According to r²SCAN+D3(BJ), indium on the silicon site (6-fold site) in monoclinic Sn2GeSi3N8 (C2/m, #12) (substitution level 1/6) has a substitution energy E_sub of 3.67 eV.

At the vdW-DF2 level, a (010)-oriented orthorhombic Ta5Ru surface (Cmmm, #65) (20.5 Å thick film) shows a DOS within ~0.2 eV of EF of 0.892 states/eV per atom.

At the MACE-MPA-0 (machine-learned potential) level, a neutral vacant zinc site in trigonal Sc2Zn2O5 (P-3m1, #164) (36 atoms per supercell, pure elements as reference) shows a defect formation energy of 2.48 eV.

At the r²SCAN level, the (010) surface of Rh2S3 (Pbcn) (8.9 Å film) (remark: doubtful: the gap is so narrow that the bands may be crossed or inverted) shows a theoretical VBM–CBM gap of 0.02 eV. As measured, bulk Rh2S3 (orthorhombic, Pbcn) has a band gap of 0.8 eV (thermal gap).

According to HLE17, molybdenum on the tantalum site in tetragonal TaVO5 (P4/n, #85) (substitution level 1/4) has a total magnetic moment per cell of 0.995 Bohr magnetons and a maximum spin magnetic moment on a single atom of 0.638 Bohr magnetons.

According to MACE-MPA-0 (machine-learned potential), a neutral Tl-on-I antisite (site 1 of 2) in K2ScTlI6 (R3) (30-atom cell, from the pure elements) has a defect formation energy of 2.63 eV.

At the r²SCAN+D3(BJ)-ATM level, a (101)-oriented tetragonal La2Pt2Au surface (P4/mbm, #127) (12.1 Å thick film) shows a workfunction of 2.69 eV.

At the vdW-DF3-opt1 level, an isolated sheet of rhombohedral InAlTe3 (R3m, #160) (layer count 1) (remark: doubtful) shows a workfunction of 5.36 eV.

According to LDA, tetragonal MgAl2GeN4 (I-42m, #121) (remark: doubtful) has an effective mass of electrons of 0.33 mₑ.

At the HSE06 level, monoclinic SrCa3Pt2Cu2Al8 (Cm, #8) shows a DOS within ~0.4 eV of EF of 0.330 states/eV per atom and a ΔH_mix relative to Sr2PtCuAl4 (Amm2) and Ca2PtCuAl4 (Amm2) of 5.421 meV/atom.

According to HSE06, orthorhombic LiCuZnHfS4 (P222, #16) (remark: doubtful: it includes the strain energy of another functional's geometry) has a ΔH_mix relative to Cu2ZnHfS4 (P-42m) and Li2ZnHfS4 (P-42m) of 2.765 meV/atom.

According to PET-OMat-S (machine-learned potential), a (001)-oriented orthorhombic NbCoGe surface (Pnma, #62) (10.6 Å thick film) has a specific surface energy of 2.43 J/m^2.

According to r²SCAN, a (001)-oriented rock-salt ThN surface (10.2 Å thick film) has a workfunction of 2.62 eV. Experiment gives ThN (Fm-3m) a work function of 3.1 eV.

According to PBEsol, Cs3Rb2AuBiSb (R3m) has a polycrystalline P-wave velocity of 2.087 km/s, a shear sound speed (polycrystalline) of 1.104 km/s and a Debye temperature ΘD from the average sound velocity of 105.2 K.

At the PBEsol level, tetragonal YVGe (P4/nmm, #129) (remark: doubtful) shows a DOS within ~0.4 eV of EF of 0.805 states/eV per atom.

At the PBEsol level, tetragonal Mg3MnO4 (I4/mmm, #139) (remark: not the ground state; without LO-TO splitting) shows a highest optical phonon frequency at Γ of 486 cm-1.

According to HISS, LiTaCoAl (F-43m) (remark: doubtful) has an effective mass of electrons of 3.10 mₑ.

At the HSE06 level, a (110)-oriented monoclinic Pb6S5Te surface (P2/m, #10) (3.7 Å thick film) shows a specific surface energy of 0.40 J/m^2.

According to HSE06, rhombohedral SrNbO3 (R-3c, #167) has a theoretical VBM–CBM gap of 0.00 eV.

According to r²SCAN+rVV10, niobium on the tantalum site in cubic HfTaFe4 (F-43m, #216) (dopant: Nb, 12.5%) has a DOS within ~0.4 eV of EF of 0.704 states/eV per atom, a near-EF spin polarization of 1.90 %, a total magnetic moment per cell of 59.1 Bohr magnetons and a maximum spin magnetic moment on a single atom of 2.381 Bohr magnetons.

At the PBEsol level, lead on the indium site in tetragonal SrNi4In2 (I4/mcm, #140) (substitution level 1/8) shows a substitution energy E_sub of 0.42 eV.

At the r²SCAN+rVV10 level, germanium on the gallium site (site 3 of 3) in a sheet of InGa3Se4 (substitution level 1/12) shows a theoretical width of the largest electronic gap close to EF of 1.652 eV and a theoretical energy separation between the highest filled and lowest empty states of 0.000 eV.

At the HSEsol+SOC level, monoclinic LuBiO4 (C2/c, #15) shows a theoretical direct gap Eg,dir of 2.317 eV and a harmonic mean of the directional hole effective masses of 3.499 mₑ.

At the r²SCAN level, a (10-10)-oriented trigonal Fr2BiF6 surface (P-3m1, #164) (11.4 Å thick film) shows a workfunction of 5.07 eV.